Formula	Symmetry	Case	Theory	Remark	Result
ZrMn6Al6	Immm, #71	-	GGA-PBE	-	formation energy -0.27 eV/atom
In2GaP3	P3m1, #156	-	GFN1-xTB (tight binding)	-	bulk modulus 70 GPa
GePH6F	-	sheet	PBE+D3	doubtful	ionization potential 7.03 eV
PbSe	-	sheet	PET-OMAD-S (machine-learned potential)	-	lowest optical phonon at the zone centre (negative if imaginary) 34.15 cm⁻¹